r²SCAN run on (112)-oriented Ga2 N4 Zn1 Zr1 surface (I-42m) (remark: may be polar) finished: surface formation energy = 2.1 J m-2
r²SCAN run on (101)-oriented Be4 Cu3 Pt1 surface (I4/mmm) finished: surface formation energy = 1.9 J m-2
r²SCAN run on (100)-oriented Be1 Te2 Zn1 surface (Pna2_1) finished: surface formation energy = 0.3 J m-2
r²SCAN run on (11-20)-oriented Ba1 Br3 Cl11 W6 surface (P31c) finished: surface formation energy = 0.2 J m-2
r²SCAN run on (111)-oriented Co1 Ga1 In1 Zn1 surface (P4_2nm), ISPIN = 1 finished: surface formation energy = 1.1 J m-2
r²SCAN+U run on (001)-oriented Ni1 O3 Pt1 surface (Pna2_1) (remark: may be polar) finished: surface formation energy = 1.6 J m-2
r²SCAN+rVV10 run on (102)-oriented Be4 Cd1 Te5 surface (P-4m2) (remark: may be polar) finished: surface formation energy = 0.6 J m-2
r²SCAN run on (0001)-oriented K4 Pt3 S5 surface (P6_3/mcm) (remark: may be polar) finished: surface formation energy = 0.2 J m-2
r²SCAN run on (011)-oriented As2 Cd1 Ge3 P4 Zn2 surface (Fdd2) (remark: may be polar) finished: surface formation energy = 0.8 J m-2
r²SCAN run on (102)-oriented Pd1 Sc1 Te1 surface (Pnma) (remark: perhaps lowered by a distortion) finished: surface formation energy = 0.2 J m-2
r²SCAN+rVV10 run on (10-14)-oriented Cl6 Sn1 Ti1 surface (R3) finished: surface formation energy = 0.3 J m-2
r²SCAN run on (001)-oriented B1 C14 N1 Si16 surface (P-42m) finished: surface formation energy = 2.5 J m-2
r²SCAN run on (100)-oriented Al2 Ca1 Mg3 Na2 S8 surface (P1) finished: surface formation energy = 0.6 J m-2
r²SCAN+rVV10 run on K2Ba6Cd7Sn9Ge30 (R3), (2-1-13) surface (remark: may be polar) finished: surface formation energy = 0.8 J m-2
r²SCAN run on (110)-oriented As1 Rh1 Te1 surface (P2_13) finished: surface formation energy = 1.2 J m-2
r²SCAN run on (01-13)-oriented Al1 As1 Ge2 Si2 surface (P3m1) (remark: may be polar) finished: surface formation energy = 1.4 J m-2
r²SCAN run on ZrGeO4 (I41/a), (114) surface finished: surface formation energy = 1.3 J m-2
r²SCAN run on (110)-oriented B3 Li3 O12 Te2 surface (Ia-3d) finished: surface formation energy = 1.4 J m-2
r²SCAN run on (100)-oriented O2 Ru1 surface (P4_2/mnm) finished: surface formation energy = 1.7 J m-2
r²SCAN+rVV10 run on (0001)-oriented Ir1 Rh1 Se3 surface (R-3) finished: surface formation energy = 1.2 J m-2
r²SCAN run on (001)-oriented Bi7 La9 O16 Se8 surface (Amm2) finished: surface formation energy = 0.8 J m-2
r²SCAN run on (105)-oriented Fe1 Mo4 Re2 Ta3 surface (P4/mmm) finished: surface formation energy = 3.0 J m-2
r²SCAN run on Rb3TbF6 (I4/mmm), (101) surface finished: surface formation energy = 0.0 J m-2
r²SCAN+rVV10 run on (11-20)-oriented Cu1 Rb1 Se1 surface (P-6m2) finished: surface formation energy = 0.4 J m-2